Simulation summary

We ran DFT-r2SCAN on ZrAl₄C₄ (space group P-3m1) and found that its E_form is -0.39 eV per atom. When Bi₁₅ScO₂₄ (space group P1) is calculated with r²SCANh, the E_form is -1.37 eV per atom. When hexagonal triberyllium dinitride is calculated with r²SCAN+rVV10, the bulk elastic modulus is 224 GPa. When Y2MgTe (space group Cmcm) is calculated with r²SCAN+rVV10, the mean atomic volume is 28.9 A^3/atom. We ran DFT-r2SCAN on LiAu₇ (space group Fm-3m) and found that its mean atomic volume is 17.1 A^3/atom. We ran HSEsol on Sn₃GeO₅ (space group P2₁) and found that its calculated bandgap energy is 2.18 eV. When MgNiGeO₄ (space group Pnma) is calculated with r²SCAN+U, the mean atomic volume is 10.8 A^3/atom. We ran HSEsol on Ca₇MgSc₁₆Se₃₂ (space group C2/m) (spin polarization neglected) and found that its E_form is -2.01 eV per atom. When TcSb₂ (space group Pnnm) is calculated with DFT-r2SCAN, the G is 68 GPa and the Young's modulus is 170 GPa. We ran DFT-r2SCAN on ScNiGe (space group Pnma) and found that its mean atomic volume is 15.4 A^3/atom. When ordered ScTa₀.₂₅Nb₀.₇₅P₂O₁₂S (space group P1) is calculated with r²SCANh, the net magnetization is 0.00 μ_B/atom. When TeSe (space group P1) is calculated with r²SCAN+rVV10, the D_calc is 5.69 g/cm^3, the E_compound − E_competing phases is 2 meV per atom and the energy of cohesion is 2.62 eV per atom. When Pb3TiO5 (space group P21/m) is calculated with the study of doping limits (r²SCAN+rVV10, against HSE06's band edges), the p-type doping limit above the VBM is 0.26 eV and the n-type doping limit below the CBM is 0.19 eV. We ran the Bethe-Salpeter equation (on r²SCAN's bands, from HSE06's gap) on wolframite indium orthotantalate (gap: HSE06) and found that its optical gap (first bright exciton, based on the HSE06 fundamental gap) is 4.89 eV. When VFe₃Al₂ (space group Cmmm) is calculated with DFT-r2SCAN, the specific surface energy of the easiest face in its most favourable termination is 1.68 J/m². When TbHg2 (space group P6/mmm) is calculated with r²SCAN+D4, the D_calc is 13.19 g/cm^3, the E_compound − E_competing phases is 9 meV per atom and the DOS at E_F is 0.52 per eV per atom. We ran DFT-r2SCAN on the (112) surface plane of BaPdIn₂Si (space group I4mm) (remark: on the Si side of (112), O next to Ba and In, H to Si) and found that its adsorption energy ΔE_ads of H₂O dissociated into neighboring fragments, calculated with r2SCAN is -1.05 eV. When RbNdW₂O₈ (space group C2/c) is calculated with DFT-r2SCAN (remark: 4f moments left out), the net magnetization is 0.00 μ_B/atom. When silver in an interstitial position in ordered Sb₂Se₂.₂₅S₀.₇₅ (space group P-1) is calculated with r²SCAN+rVV10, against HSE06's band edges, the donor ionisation energy (E_C − E_D) is 0.42 eV, the acceptor ionisation energy (E_A − E_V) is 1.07 eV and the min(E_T − E_V, E_C − E_T) for the deepest defect level is 0.42 eV. When the (211) surface of Ru2FeSi (space group Fm-3m) is calculated with DFT-r2SCAN, the E_surf is 2.78 J/m². When bismuth metasilicate (Bi₂SiO₅) (space group Cmc2₁) is calculated with DFT-r2SCAN, the static dielectric constant ε_0 is 35.8. Experiment gives Bi2SiO5 (Cmc21) a static permittivity of 30 (orthorhombic). We ran DFT-r2SCAN on Hf₃ZnC₂ (space group P6₃/mmc) and found that its bulk elastic modulus is 154 GPa. We ran r²SCAN+rVV10 on Ag₂SiTe₃ (space group Cc) and found that its E_form is -0.08 eV per atom. When the (331) surface of In8BiAs7 (space group F-43m) is calculated with r²SCAN+rVV10, the E_surf is 0.76 J/m².